Within r2SCAN, hydrogen interstitial in a-InGaZnO₄ (+1 charge, hydroxyl H on an O linked to Zn at 1.99, 2.04 Å and In at 2.15 Å, next O at 1.57 Å from H) (remark: a learned potential made the glass; this method's wavenumbers just missed their lab check) is found to have an O-H stretching mode frequency (harmonic) of 2855 cm^-1, a bond length d(O-H) of 1.007 Å and a Bader atomic charge of H of 0.62 e.